First-principles data

Formula & Symmetry & Method & Result \\
\hline
CaMg2Pt3 & P4/mmm & r²SCAN & ΔHf -0.9 eV atom⁻¹ \\
InGaAl2N4 & P-42m & N12 & computed Eg (direct) 2.123 eV \\